Bi2Sn2S5 (space group P-3m1) by r2SCAN+rVV10 → ΔE_f -0.43 eV per atom
MgSb2I2 (space group P-3m1) by r2SCAN+rVV10 → density 4.91 g cm⁻³, energy relative to competing phases 37 meV per atom, energy of cohesion 2.76 eV per atom
MgAl3 (space group R-3m), spin-orbit: if heavy by linear response in r2SCAN → electron-phonon mass enhancement parameter λ at the r2SCAN level, after any spin-orbit coupling correction 0.42
LiInGe (space group F-43m), temperature: 300 by Boltzmann equation in PET-MAD, on a structure that the potential relaxed and DFT didn't → fractional contribution of the wave-like channel to κ_ph at T = 300 K from the BTE using a machine-learning potential (MLP) 0.70 %, 4ph share of the total scattering rate of heat-carrying phonons at 300 K (phonon BTE with an ML potential) 9.4 %, cutoff MFP giving half of the total lattice thermal conductivity at 300 K by the BTE with a machine-learned force field 78.3 nm, phonon thermal conductivity along a at 300 K from the BTE with MLIP force constants 8.50 W/mK, bb component of the lattice thermal conductivity tensor at 300 K (BTE with MLIP force constants) 8.50 W/mK, c-axis κ_lat at 300 K from Boltzmann transport with a machine-learned force field 8.50 W/mK